First-principles data

Within RPBE, one Hf adatom at the triangular-microfaceted B step of the Ag(111) surface (remark: the same calculation in r2SCAN+rVV10 missed its lab check on metal adatoms; the adatom is metastable, as it's lower once it enters or rearranges the surface) is found to have an adatom adsorption energy at the lower step edge, referenced to the isolated atom (negative if bound) of -3.525 eV.
Within RPBE, one Au adatom at the triangular-microfaceted B step of the Ir(111) surface (remark: the same calculation in r2SCAN+rVV10 missed its lab check on metal adatoms) is found to have an adatom adsorption energy at the lower step edge, referenced to the isolated atom (negative if bound) of -2.843 eV.
Within PBEsol, a lone Mo adatom at a square-microfaceted A step on Al(111) (remark: the same calculation in r2SCAN+rVV10 missed its lab check on metal adatoms; a lower site may have been missed; the adatom is metastable, as it's lower once it enters or rearranges the surface) is found to have an adatom adsorption energy at the lower step edge, referenced to the isolated atom (negative if bound) of -5.300 eV.